Computed values

When Ca2TiZrO6 in P4/mmm (at 2 GPa) is calculated with r2SCAN meta-GGA, the lattice constant a is 5.605 angstrom, the c-axis length is 4.000 angstrom, the mass density is 4.166 g cm⁻³, the average distance from each atom to its closest neighbor is 2.119 angstrom, the distance from zirconium to the closest atom in its first coordination shell is 2.000 angstrom and the longest Zr–neighbour distance in the first coordination sphere is 2.045 angstrom.